HgZnPd2La (space group F222, #22) was studied in GGA-PBEsol, where its aggregate shear-wave velocity VS equals 1.299 km s⁻¹ and its θD from the mean sound velocity equals 161.2 K.